Simulation summary

1. Ca4Au2Ge [R-3m], (0001) surface, 16.5 Å film: HSE06 calculated band gap Eg 0.00 eV
2. NbNiAs [Pnma], (001) facet, 7.2-Å-thick slab: SG4 calculated band gap Eg 0.00 eV
3. CoNi5 [P-6m2], (11-20) facet, 3.7-Å-thick slab: PBEsol+DMFT calculated band gap Eg 0.00 eV
4. Ru2CoNi2Al3 [R3m], (11-20) surface, 4.1 Å film: r²SCAN calculated band gap Eg 0.00 eV
5. HfNb2Ge, (001) film, about 8 Å thick (on the ordered crystal's own axes), with V for the outermost Nb: HSE12s calculated band gap Eg 0.00 eV
6. YSn3, (111) surface slab, around 11 Å in thickness: PBEsol calculated band gap Eg 0.00 eV
7. Hf2ZrTiTe8 [C2/m], sheet, 2 layers: r2SCAN+D3(BJ) calculated band gap Eg 0.00 eV
8. LaPtPdIn, (10-10) surface slab, thickness ~8 Å, Lu replacing the outermost La atoms: rev-vdW-DF2 calculated band gap Eg 0.00 eV